First-principles data

formula  space group  functional  cell volume per atom [Å³/atom]
Pd₃ScIn₂  P4/mmm, no. 123  MACE-MPA-0 (machine-learned potential)  18.0
ZrSe₂ (zirconium diselenide)  R-3m, no. 166  HSE06+D3(BJ)  24.5